We ran HSE12s on a slab cut parallel to the (10-10) plane of Sc<sub>2</sub>Co<sub>3</sub>Al intermetallic (around 9 Å in thickness, indices relative to the ordered structure's axes) and found that its magnetic moment per atom is 0.72 μB per atom. When a (110)-oriented inverse Heusler Fe<sub>2</sub>CoSi surface (F-43m, #216) (7.8 Å thick) is calculated with DFT (PBEsol), the magnetic moment per atom is 1.27 μB per atom. When NpAs2 (P4/nmm) is calculated with HSE12s, the magnetic moment per atom is 1.02 μB per atom. When a sheet of MnTe2 (P-3m1) (1 layer) is calculated with LDA (VWN), the magnetic moment per atom is 0.90 μB per atom. We ran hybrid DFT (HSE06) on the (10-11) surface of Cr2Pd2C (R-3m) (4.8 Å film) and found that its magnetic moment per atom is 1.32 μB per atom. We ran TASK on CuAl2O4 (Fd-3m) and found that its magnetic moment per atom is 0.14 μB per atom. When a (110) film of Ta4Rh (about 10 Å thick ({310} on the underlying cubic axes), with V for the outermost Ta) is calculated with TASK, the magnetic moment per atom is 0.76 μB per atom. We ran hybrid DFT (HSE06) on the (100) surface of CoAgCu (C2/m) (11.9 Å film) (remark: doubtful: the cells may be in different spin or electronic states, so their differences needn't come from the stated change) and found that its magnetic moment per atom is 0.66 μB per atom. When the (010) surface plane of orthorhombic Fe<sub>2</sub>Pt<sub>3</sub> intermetallic (Fdd2, #43) (9.7 Å thick) is calculated with MS-PBEl (remark: doubtful: the cells may differ in a second way, such as a distortion that only some of them made, so their differences needn't come from the stated change), the magnetic moment per atom is 1.50 μB per atom. We ran DFT-LDA on monoclinic PdCuBr<sub>6</sub> (palladium copper bromide) (C2/m, #12) and found that its magnetic moment per atom is 0.00 μB per atom. When monoclinic Rh<sub>4</sub>CoNi<sub>5</sub> intermetallic (C2/m, #12) is calculated with DFT (r2SCAN), the magnetic moment per atom is 0.99 μB per atom. When orthorhombic Ni<sub>3</sub>AgCu<sub>4</sub> intermetallic (Pmm2, #25) is calculated with DFT (PBEsol), the magnetic moment per atom is 0.05 μB per atom.